Computed values

| Crystal | Space group | System | Theory | Remark | Result |
|---|---|---|---|---|---|
| scission of surface-bound HCOOH into surface-bound HCO and OH on Rh(111) | - | - | harmonic transition-state theory on optB88-vdW//rev-vdW-DF2 | the same calculation in rev-vdW-DF2 missed its lab check on barriers | log10 of the forward rate constant in s⁻¹ (200 °C) 7.2; log10 of the forward rate constant in s⁻¹ (300 °C) 8.0; log10 of the forward rate constant in s⁻¹ (400 °C) 8.6; log10 of the backward rate constant in s⁻¹ (300 °C, per site at unit coverages) 8.1; log10 of the reaction probability per collision from the gas (300 °C) -1.9 |
| an O vacancy in a stack of monoclinic HfO2(010) between TiN(001) electrodes with 7.5 more O per nm² | - | 1.6 Å from the electrode's outer plane at interface 1, at a site bonded to 1 Hf + 1 Ti, 9.4×10¹³ per cm² | LAK | one site in one model; only metastable here | number of Bader electrons that the electrode gains from the defect 0.91 |
| the aqueous cleavage of the Si-N bond of Si(OH)3-NHSiH3 (a cluster model of silicon nitride) by acid hydrolysis with H3O⁺ | - | 3 further explicit waters, etchant at 1 mol/L, associative path | PBE0-D3(BJ)/SMD//B3LYP-D4 | this method missed its lab check; in ωB97M-V/SMD it lies below a neighboring minimum, so is no barrier from that side | Gibbs energy of the second transition state relative to the separated reactants (H transfer, 25 °C) 26.3 kJ/mol |
| single Ti atom adsorbed on a suspended 2H-MoTe2 monolayer | - | - | HSE06 hybrid DFT | the same atoms are lower as another defect; such sites, shapes and spins missed their lab check | net spin moment (charge +2) 2 μB; distance from the Ti atom to its nearest neighbour, Te (charge +2) 2.73 Å; height of the Ti atom above the sheet's outer atomic plane (charge +2) 1.68 Å; Bader charge of the Ti atom (charge +2) 1.24 e; net spin moment (charge +1) 3 μB; distance from the Ti atom to its nearest neighbour, Te (charge +1) 2.82 Å |
| interstitial C at the asymmetric 64° grain boundary (8 -9 1 12)/(3 2 -5 -18) in hcp Ru | - | site ranked 89 of 106 from the most stable by a learned potential, 0.8 solute atoms per nm² | r²SCAN + Landauer transport | this method missed its lab check on pure metals' clean boundaries | specific resistance added to the clean boundary's 0.061 fΩ m²; specific resistance 0.753 fΩ m²; mean electron reflection probability (incident from the (8 -9 1 12) grain) 55.6 %; mean electron reflection probability (incident from the (3 2 -5 -18) grain) 57.4 %; Landauer conductance per area 0.7509 ×10¹⁵ S/m² |
| hexagonal La2O3 | P-3m1 | interstitial H next to interstitial O, in its lowest form at each charge | DD-r²SCAN | not checked against measurements | relaxation volume (charge -1, Fermi level at the valence band top) 25.0 Å³; relaxation volume (charge -1, Fermi level at the conduction band bottom) 24.5 Å³; slope of the formation energy with tensile biaxial strain in the (001) plane (charge -1, Fermi level at the valence band top) -118 meV/%; slope of the formation energy with tensile strain under uniaxial stress along [100] (charge -1, Fermi level at the valence band top, minimum over orientations) -52 meV/%; slope of the formation energy with tensile strain under uniaxial stress along [100] (charge -1, Fermi level at the valence band top, maximum over orientations) 37 meV/% |
| hexagonal gallium mononitride | - | substitutional Ag impurity at the Ga site, net spin 1 μB at charge -1 and 0 μB at charge -2, in a metastable form at charge -1 | HSE06 + one-dimensional multiphonon theory | the carrier changes its orbital on the way; from an extrapolated curve; other routes probably dominate; depends on where the coupling is taken; such values missed their lab check badly, and real capture can be far faster | direct multiphonon capture cross-section at 300 K (hole capture at charge -2) 4.1e-21 cm²; direct multiphonon capture cross-section at 150 K (hole capture at charge -2) 1.7e-21 cm²; direct multiphonon capture cross-section at 450 K (hole capture at charge -2) 2e-20 cm²; direct multiphonon capture coefficient at 300 K (hole capture at charge -2) 4.1e-14 cm³/s; activation energy of the capture cross-section near 300 K (hole capture at charge -2) 0.07 eV |
| otherwise H-covered Si(001)-2×1, with its top three layers of Ge | - | reaction Cl* + H* → HCl(g) (recombinative desorption) at neighbouring atoms of two dimers in one row (Ge-Cl and Ge-H), 2.36 nm² cell | transition-state theory on rev-vdW-DF2//r²SCAN+rVV10 | r2SCAN+rVV10 missed its lab check on barriers; the saddle may be that of another motion | log10 of the rate constant of crossing the barrier in s⁻¹ (400 °C) 2.2; log10 of the rate constant of crossing the barrier in s⁻¹ (600 °C) 5.2; log10 of the rate constant of crossing the barrier in s⁻¹ (800 °C) 7.0; log10 of the rate constant of crossing the barrier in s⁻¹ (1000 °C) 8.3 |
| Mo(N(CH3)2)2 adsorbed on Mo/N-terminated β-Mo2N(001) | - | - | r²SCAN+rVV10//rev-vdW-DF2 | the same calculation in rev-vdW-DF2 missed its lab check | formation energy (against Mo(s), CH4(g), NH3(g) and H2(g)) 2.45 eV |
| gaseous Zr(CH2tBu)Cl3 | - | name: trichloro(neopentyl)zirconium | ωB97M-V without VV10//ωB97X-D3(BJ) | - | dipole moment 2.22 D |
| Si(100)-(2×1):H with one H on each dimer atom | - | etch step (*Ge)2(*SiH)SiH + H2O2(g) → (*Ge)(*SiH)SiH(OH) + *Ge(OH) (H2O2 breaking the Si-Ge back bond; Ge in place of two of the site's Si neighbours), 1.18 nm² cell | r²SCAN+rVV10 | a structure isn't fully relaxed | zero-point correction to the activation barrier (from the adsorbed state) -0.09 eV; zero-point correction to the transition-state energy (relative to the separated reactants) -0.05 eV |
| Al adatom on Al-terminated D019 Al3Y(10-11) | - | ideal cut, lowest-energy termination | GGA-PBEsol | the same calculation in r2SCAN missed its lab check on pure metals' adatoms; this ideal face wouldn't be stable in equilibrium | migration barrier (along [010]) 0.75 eV; activation energy of diffusion, formation plus migration (along [010], stoichiometric crystal at 300 °C) 0.93 eV; migration barrier (across [010]) 0.87 eV; activation energy of diffusion, formation plus migration (across [010], stoichiometric crystal at 300 °C) 1.04 eV |
| isolated neutral Br–Sn diatomic system | - | lowest electronic state found, relative to the separate atoms | scalar-relativistic CCSD(T) | not checked against measurements | interaction energy (0.9 Å apart) 327.6 eV; interaction energy (1 Å apart) 205.3 eV; interaction energy (1.1 Å apart) 132.5 eV; interaction energy (1.2 Å apart) 87.38 eV; interaction energy (1.3 Å apart) 58.18 eV; interaction energy (1.4 Å apart) 38.56 eV |
| amorphous Ta2O5 with 4.7 OH per nm² | - | reaction O-H* + HfCp(OMe)3 → O-Hf(C5H5)(OMe)2* + MeOH (HfCp(OMe)3 = (cyclopentadienyl)trimethoxohafnium), 1.27 nm² cell, gas at 10 Pa | transition-state theory on rev-vdW-DF2//r²SCAN+rVV10 | this method missed its lab check on sticking probabilities; one patch of a glass that a learned potential made; the slab has a lower form; with estimated vibrations | log10 of the reverse rate constant in s⁻¹ (250 °C) 10.1; log10 of the reaction probability per collision (250 °C) 0.0 |
| Zn substituted for Si at the (011) twin boundary in TiSi2 (C54 structure) | - | 0.88 solute atoms per nm², with a the shortest axis and c the longest | PBEsol + Landauer transport | the same calculation in r2SCAN missed its lab check on pure metals' clean boundaries; may not be converged | specific resistance added to the clean boundary's 0.14 fΩ m²; specific resistance 0.923 fΩ m²; mean electron reflection probability 36.1 %; Landauer conductance per area 0.3908 ×10¹⁵ S/m² |
| ordered Hf0.5Zr0.5O2 | #7 | substitutional Ti impurity at the Hf site, an ordered alloy, in its lowest form at each charge | HSE06 hybrid DFT | the supercell may bias an open shell's anisotropy; not checked against measurements | transition level above the valence band top at a hydrostatic volume change of -1.5% (-1/-2) 5.212 eV; transition level above the valence band top at a hydrostatic volume change of +1.5% (-1/-2) 5.030 eV; transition level above the valence band top at -2% biaxial strain in the (001) plane (-1/-2) 5.264 eV; transition level above the valence band top at +2% biaxial strain in the (001) plane (-1/-2) 5.026 eV; transition level above the valence band top at -1% strain under uniaxial stress along [100] (-1/-2) 5.109 eV; transition level above the valence band top at +1% strain under uniaxial stress along [100] (-1/-2) 5.122 eV |